| formula | space group | case | functional | remark | result |
|---|---|---|---|---|---|
| an O vacancy with added H near the interface of amorphous Al2O3 on amorphous InGa3Zn2O8 | - | 4.9 Å into the amorphous InGa3Zn2O8 from interface 1 | HISS | one site in one model; a metastable level in HSE06; the glass itself may hold the carrier; the passivant doesn't stay bonded at the defect; includes a wider rearrangement of the stack; its depth differs with its charge; the same calculation in HSE06 missed its lab check | (+3/+2) charge transition level above the a-InGa$_3$Zn$_2$O$_8$ VBM 3.61 eV |
| PtAl$_2$ | Fm$\bar{3}$m, #225 | migration of the oxygen interstitial | r2SCAN + harmonic transition-state theory | not checked against measurements; a lower, broken-up form of the interstitial isn't counted | log10 of the diffusion coefficient in m²/s at 100 °C -10.4; log10 of the diffusion coefficient in m²/s at 400 °C -9.0; log10 of the diffusion coefficient in m²/s at 800 °C -8.3; Arrhenius activation energy E$_a$ of diffusion at 400 °C 0.24 eV; log10 of the diffusion pre-exponential factor D$_0$ (m²/s) at 400 °C -7.2 |
| an O vacancy with added S near the interface of amorphous SiO2 on amorphous InGaZnO4 | - | 0.8 Å into the amorphous InGaZnO4 from interface 1 | DFT-HSE06 | one site in one model; a metastable level; this method missed its lab check | (+1/0) charge transition level above the a-InGaZnO$_4$ VBM 1.34 eV |
| clean W(110) | - | ordered monolayer of the amine C12H27N (R-NH2 → RNH2*, R = dodecyl), 4.72 molecules/nm², 1 per cell | BEEF-vdW on rev-vdW-DF2 geometries | not checked against measurements | ΔE$_{rxn}$ per molecule (vs uncoated surface + gas, negative if favourable) -1.62 eV; substrate workfunction (WF) before SAM deposition 5.07 eV |
| hydroxylated (001) surface of monoclinic HfO$_2$ with 7.6 bridging OH groups per nm² | - | C atom (in C6H16HfN2; bonded to 2 H, N and C; one of 2 alike) of the adsorbed product of the step O-H* + O-Hf(NEtMe)3* → (O)2Hf(NEtMe)2* + HNEtMe (earlier: Hf(NEtMe)4 binds at O-H and loses NEtMe as HNEtMe), adsorption density 0.95 nm⁻² | PBEsol ΔSCF on r2SCAN+rVV10 geometries | not checked against measurements; the product may have lower forms | C 1s CLS relative to C bonded to 2 H, one N and one C in an isolated Hf(NEtMe)4 molecule -0.13 eV |
| bare Co(0001) | - | reaction WF6 → WF5* + F*, 0.84 nm² cell | r2SCAN+rVV10 | - | transition-state Bader charge of the reacting Co atom 0.25 e; transition-state Bader charge of the reacting W atom 2.56 e; transition-state Bader charge of the reacting F atom -0.71 e |
| monoclinic Ga$_2$O$_3$ | - | nitrogen-on-oxygen substitution, charge +2, spin 1/2, on the O site with 3 Ga at a mean 1.91 Å, about C1 symmetry, nucleus: Ga with 4 O at 1.79 to 1.96 Å, 2.8 Å from the atom with the most spin | r2SCAN on HSE06 geometries | the isotropic part lacks core polarization; in a test radical the isotropic part was over 25% off the all-electron value | isotropic hyperfine parameter a(⁶⁹Ga) -16.3 MHz; axial hyperfine coupling constant b of ⁶⁹Ga (with A∥ = a + 2b) 1.09 MHz |
| an extra Ir atom in amorphous Ru37Ta37N26 | - | relaxed from the largest voids, mean over sites | RPBE on r2SCAN geometries | the same calculation in r2SCAN missed its lab check; a learned potential made the glass; single hops understate the barrier to diffusion | minimum single-hop barrier 1.49 eV; dissolution energy at the saddle point of the lowest-barrier hop, relative to bulk Ir 2.49 eV |
| α-Al2O3 | R-3c | C on Al's site, charge +2, spin 1/2, about C1 symmetry, nucleus: C with 3 O at 1.29 to 1.30 Å, part of the defect, 2.85 Å from the atom with the most spin | DFT-HSE06 | - | principal ¹³C hyperfine coupling constant of smallest magnitude -0.87 MHz; principal ¹³C hyperfine coupling constant of intermediate magnitude -0.93 MHz; ¹³C hyperfine principal value A$_{zz}$ (largest in magnitude) 1.51 MHz; core spin-polarisation contribution to the ¹³C Fermi contact term -0.08 MHz |
| underdense amorphous InGaZnO$_4$ of density 5.53 g/cm³ | - | O atom (bonded to 2 Ga and 1 Zn at 1.83 to 2.02 Å), quenched structure 3, no defects | HSE06 on r2SCAN geometries | such values missed their lab check; a learned potential made the glass | ¹⁷O NMR quadrupolar coupling parameter C_Q 3.89 MHz |
| Si(001)-(2×1):H surface with SB steps of the nonrebonded type, bare only at the reaction site | - | reaction PH2* + H* → PH* + H2(g) (elimination from an adsorbed fragment; the group's H leaves with the other site's H, and its P atom bonds to that site) at two neighbouring atoms of a step's edge (Si-PH2 and Si-H), 4.73 nm² supercell | r2SCAN+rVV10 | not checked against measurements | reaction energy to the separated products 1.20 eV; reaction energy, final state = products on the surface before desorption 1.15 eV; energy cost of desorbing the gaseous product from the surface 0.06 eV |
| a-InGaZnO_x (In:Ga:Zn = 2:1:3) | - | - | HISS | a learned potential made the glass; larger cells give narrower gaps | theoretical band gap including tail states 3.10 eV |
| O-deficient site (V_O) with 2 H added, close to the a-Al$_2$O$_3$/a-InGaZn$_4$O$_7$ interface | - | 0.2 Å deep in a-InGaZn$_4$O$_7$, measured from interface 2 | DFT-r2SCAN | one site in one model; a lower structure may be missing; the passivant doesn't stay bonded at the defect; includes a wider rearrangement of the stack; not checked against measurements | E$_{bind}$(2 H) referenced to free atoms, positive for binding, at E$_F$ = E$_V$ of a-InGaZn$_4$O$_7$ 8.50 eV; binding energy of 2 H relative to free atoms (positive = bound), with the Fermi level at midgap of amorphous InGaZn$_4$O$_7$ 7.18 eV |
| 4H-SiC | P63mc | B on C's site next to B on C's site, 4H polytype, charge +1, spin 1/2, on the quasi-cubic site of C and the quasi-cubic site of C, about C1 symmetry, nucleus: B with 4 Si at 1.94 to 2.12 Å, part of the defect, 2.68 Å from the atom with the most spin | DFT-HSE06 | probably depends on the cell's size | C$_Q$(¹¹B) 2.90 MHz; EFG asymmetry parameter η 0.41; spin density integrated over the atom's Voronoi cell 0.088 electrons; N$_s$↑ − N$_s$↓ in the atom's PAW sphere 0.003 electrons; p-projected spin magnetization within the atom's PAW sphere 0.051 electrons |
| an isolated pair of neutral Si and Ag atoms | - | lowest electronic state found, spin-unrestricted | scalar-relativistic r2SCAN | - | total spin squared ⟨S²⟩ at an interatomic distance of 0.5 Å 0.76; total spin squared ⟨S²⟩ at an interatomic distance of 0.6 Å 0.76; total spin squared ⟨S²⟩ at an interatomic distance of 0.7 Å 0.76; total spin squared ⟨S²⟩ at an interatomic distance of 0.8 Å 1.03; total spin squared ⟨S²⟩ at an interatomic distance of 0.9 Å 3.76; total spin squared ⟨S²⟩ at an interatomic distance of 1 Å 3.76 |
| added carbon atom in amorphous W$_2$N | - | no ZPVE, mean of per-cell values | DFT-r2SCAN | not checked against measurements; the glass itself settled at a site, which makes this unsure; for H in metallic glasses such barriers are mostly above the measured ones; a learned potential made the glass | activation energy for diffusion 2.81 eV |
| solution-phase reaction CH$_3$C(O)OOH + Si(OH)$_3$(SiH$_2$OH) → CH$_3$COOH + Si(OH)$_3$(OSiH$_2$OH) (solvent: water) | - | 1 M undissociated species in pure water, implicit solvent only | DLPNO-CCSD(T)/CBS//B3LYP-D4 plus ωB97M-V/SMD solvation | checked against only a few measurements | Gibbs free energy of reaction at 25 °C -594.0 kJ mol⁻¹ |
| entrance-channel complex of the gas-phase MoO$_2$Br$_2$ + HOSiH$_2$OSiH$_2$OH → MoO$_2$(OSiH$_2$OSiH$_2$OH)Br + HBr reaction | - | singlet; path: proton relay through the neighboring OH; second reactant: a molecular model of a pair of neighbouring silanols; surface modeled: silica | PBE0-D3(BJ)//ωB97X-D3(BJ) | not checked against measurements | relative enthalpy at 298 K (vs. separated reactants) -61.5 kJ mol⁻¹ |
| hydroxylated m-ZrO$_2$(001) (7.5 bridging OH nm⁻²) | - | reaction O-H* + Zr(NEtMe)4 → O-Zr(NEtMe)3* + HNEtMe (first ligand exchange), 1.07 nm² supercell | HSE06-D3(BJ)//r2SCAN+rVV10 | r2SCAN+rVV10 missed its lab check on barriers; crowded by its periodic images | activation energy with respect to the adsorbed reactant 0.06 eV; energy of the transition state above the separated reactants -2.47 eV; reverse barrier height with respect to the products in their adsorbed state 0.29 eV |
| surface species SiClN(C(CH$_3$)(NCH$_3$))(CH$_3$) on mixed-terminated (Ni/Si) NiSi(111) | - | - | rev-vdW-DF2 | some starts fell apart, so it may be short-lived | Bader net charge Q$_{ads}$ -1.67 e; work function change upon adsorption at one adsorbate per 1.16 nm² -0.57 eV; highest harmonic wavenumber of the adsorbate 3025 cm^-1 |
| gaseous trichloro(propyl)silane (Si(nPr)Cl3) | - | C atom (bonded to 3 H and C), molecule in isolation | r2SCAN ΔSCF on r2SCAN+rVV10 geometries | - | C 1s BE (vs. E$_{vac}$, one-point calibration to experiment) 290.78 eV; C 1s chemical shift referenced to the carbon atom bonded to 4 H in the free CH$_4$ molecule -0.06 eV; initial-state part of BE(C 1s) − BE(1s of C bonded to 4 H in CH$_4$ gas) 0.57 eV; screening term in ΔE$_B$(C 1s) relative to C bound to 4 H in CH$_4$(g) -0.63 eV |
| CaSi$_2$ | R$\bar{3}$m, #166 | calcium vacancy | PBEsol + transition-state theory with r2SCAN vibrations | the same calculation in r2SCAN missed its lab check on diffusion in compounds; a lower path may exist | log10 D$_d$ ∥ c (defect diffusivity in cm²/s, T = 300 °C) -44.0 |
| hydrogenated amorphous silicon-carbon alloy (a-SiC:H) with 42 at.% H (model composition Si$_{40}$C$_{44}$H$_{60}$) | - | one H2 molecule, bottleneck of one cell, centre to nearest atom in the undisturbed glass: 1.78 Å, closest contact: H–H 1.68 Å, transition state | r2SCAN+rVV10 | the glass is a bond-switching model | net Bader charge on the molecule -0.01 e; length of the intramolecular bond (r$_{intra}$) 0.742 Å; maximum host-atom displacement 0.35 Å; host strain energy 0.13 eV |
| O_i in a-In-Ga-O (In:Ga = 1:1) | - | at a site where it rests at charge 0 as a peroxide ion, with O bonded to Ga at 1.89 Å, In at 2.21 Å, and O bonded to In at 2.15 Å, Ga at 2.27 Å, In at 2.37 Å, Fermi level at the conduction band minimum, against ½O2 | HSE06 (relaxed in HSE06) | a learned potential made the glass; not checked against measurements, and a related check on crystals missed; one site in one model | formation energy in charge state 0 1.41 eV; formation energy in charge state -1 0.57 eV; formation energy in charge state -2 -0.55 eV |